r2SCAN+rVV10 gives SiH2(NHtBu)2 adsorbed on bare C54-TiSi2(001) (adsorbed without dissociation, 0.64/nm²) (remark: the thin slab distorts; the surface is metastable, as it has a lower form; at best metastable, as a reacted form is lower in r2SCAN+rVV10) a min. d(Si–Ti), adsorbate Si to surface Ti of 2.87 Å, a min d(Si–Si) (adsorbate–substrate) of 2.39 Å, a min. d(N–Si), adsorbate N to surface Si of 2.05 Å, a min. d(H–Ti), adsorbate H to surface Ti of 1.91 Å, a maximum change in Si–H bond length upon adsorption of 0.169 Å and a maximum change in Si–N bond length upon adsorption of 0.119 Å.